Computed values

Formula	Space group	Theory	Remark	top zone-centre optical mode [1/cm]
SrAg2SiTe4	I222	PET-OMat-S (machine-learned potential)	without LO-TO splitting	337